Ni_Al substitutional defect at the Σ7 (321)[-111] symmetric tilt GB in RuAl (CsCl type), one solute atom per 1.00 nm² / r2SCAN meta-GGA (remark: not checked against measurements) / segregation energy from a substitutional site in bulk RuAl (negative if bound) (most stable site): -0.27 eV
Ti on the Al site at the coincidence interface between RuAl(110) and O-terminated α-quartz SiO2(0001), one solute atom per 1.26 nm², matched at 10:6 surface cells, rotated by 0°, SiO2 strained by 1.1% and -1% / RPBE (remark: not checked against measurements; an idealized interface, with no sites tried inside the SiO2; the partner has distorted; the host has moments that may be an artifact; the interface was relaxed in a higher electronic state) / segregation energy from a substitutional site in bulk RuAl (negative if bound) (most stable site): -0.31 eV